Within HSE03, a neutral Se vacancy (next to 1 Ga and 2 In) in a sheet of InGaSe2 (48-atom cell) is found to have a calculated largest spacing between adjacent energy levels near the Fermi level of 1.924 eV and a calculated energy gap between occupied and unoccupied states of 1.924 eV.